Calculated properties

an isolated pair of neutral Kr and Ir atoms, lowest electronic state found, classical scattering by the repulsive part of the potential, by centre-of-mass energy / scalar-relativistic LDA (remark: not checked against measurements) / transport cross-section σtr at E = 100 eV 4.90 Å² / transport cross-section σtr at E = 300 eV 3.22 Å² / transport cross-section σtr at E = 1000 eV 1.85 Å² / transport cross-section σtr at E = 3000 eV 1.02 Å²
single gas-phase pair of neutral V and Au atoms, lowest electronic state found, classical scattering by the repulsive part of the potential, by centre-of-mass energy / scalar-relativistic LDA (remark: not checked against measurements) / transport cross-section σtr at E = 100 eV 4.27 Å² / transport cross-section σtr at E = 300 eV 2.75 Å² / transport cross-section σtr at E = 1000 eV 1.57 Å² / transport cross-section σtr at E = 3000 eV 0.854 Å²
single gas-phase pair of neutral C and Re atoms, lowest electronic state found, classical scattering by the repulsive part of the potential, by centre-of-mass energy / scalar-relativistic LDA (remark: not checked against measurements) / transport cross-section σtr at E = 100 eV 2.54 Å² / transport cross-section σtr at E = 300 eV 1.57 Å² / transport cross-section σtr at E = 1000 eV 0.790 Å² / transport cross-section σtr at E = 3000 eV 0.372 Å²
single gas-phase pair of neutral He and Bi atoms, lowest electronic state found, classical scattering by the repulsive part of the potential, by centre-of-mass energy / scalar-relativistic LDA (remark: not checked against measurements) / transport cross-section σtr at E = 100 eV 2.00 Å² / transport cross-section σtr at E = 300 eV 1.03 Å² / transport cross-section σtr at E = 1000 eV 0.435 Å² / transport cross-section σtr at E = 3000 eV 0.172 Å²
single gas-phase pair of neutral Be and Pb atoms, lowest electronic state found, classical scattering by the repulsive part of the potential, by centre-of-mass energy / scalar-relativistic Hartree-Fock (remark: not checked against measurements) / transport cross-section σtr at E = 100 eV 2.79 Å² / transport cross-section σtr at E = 300 eV 1.54 Å² / transport cross-section σtr at E = 1000 eV 0.700 Å² / transport cross-section σtr at E = 3000 eV 0.304 Å²
single gas-phase pair of neutral B and Co atoms, lowest electronic state found, classical scattering by the repulsive part of the potential, by centre-of-mass energy / scalar-relativistic CCSD(T) (remark: not checked against measurements) / transport cross-section σtr at E = 100 eV 1.71 Å² / transport cross-section σtr at E = 300 eV 0.984 Å² / transport cross-section σtr at E = 1000 eV 0.436 Å² / transport cross-section σtr at E = 3000 eV 0.176 Å²
neutral Hg atom interacting with a second neutral Hg atom in vacuum, lowest electronic state found, classical scattering by the repulsive part of the potential, by centre-of-mass energy / scalar-relativistic LDA (remark: not checked against measurements) / transport cross-section σtr at E = 100 eV 6.24 Å² / transport cross-section σtr at E = 300 eV 4.11 Å² / transport cross-section σtr at E = 1000 eV 2.41 Å² / transport cross-section σtr at E = 3000 eV 1.39 Å²
single gas-phase pair of neutral Si and P atoms, lowest electronic state found, classical scattering by the repulsive part of the potential, by centre-of-mass energy / scalar-relativistic PBE0 (remark: not checked against measurements) / transport cross-section σtr at E = 100 eV 2.88 Å² / transport cross-section σtr at E = 300 eV 1.52 Å² / transport cross-section σtr at E = 1000 eV 0.702 Å² / transport cross-section σtr at E = 3000 eV 0.282 Å²
an isolated pair of neutral V and Sr atoms, lowest electronic state found, classical scattering by the repulsive part of the potential, by centre-of-mass energy / scalar-relativistic r2SCAN (remark: not checked against measurements) / transport cross-section σtr at E = 100 eV 4.02 Å² / transport cross-section σtr at E = 300 eV 2.46 Å² / transport cross-section σtr at E = 1000 eV 1.30 Å² / transport cross-section σtr at E = 3000 eV 0.638 Å²
single gas-phase pair of neutral Ne and Na atoms, lowest electronic state found, classical scattering by the repulsive part of the potential, by centre-of-mass energy / scalar-relativistic ωB97M-V (remark: not checked against measurements) / transport cross-section σtr at E = 100 eV 2.26 Å² / transport cross-section σtr at E = 300 eV 1.05 Å² / transport cross-section σtr at E = 1000 eV 0.438 Å² / transport cross-section σtr at E = 3000 eV 0.172 Å²
single gas-phase pair of neutral Br and Ag atoms, lowest electronic state found, classical scattering by the repulsive part of the potential, by centre-of-mass energy / scalar-relativistic LDA (remark: not checked against measurements) / transport cross-section σtr at E = 100 eV 4.52 Å² / transport cross-section σtr at E = 300 eV 2.96 Å² / transport cross-section σtr at E = 1000 eV 1.67 Å² / transport cross-section σtr at E = 3000 eV 0.873 Å²
single gas-phase pair of neutral Ag and Lu atoms, lowest electronic state found, classical scattering by the repulsive part of the potential, by centre-of-mass energy / scalar-relativistic r2SCAN (remark: not checked against measurements) / transport cross-section σtr at E = 100 eV 4.99 Å² / transport cross-section σtr at E = 300 eV 3.27 Å² / transport cross-section σtr at E = 1000 eV 1.93 Å² / transport cross-section σtr at E = 3000 eV 1.10 Å²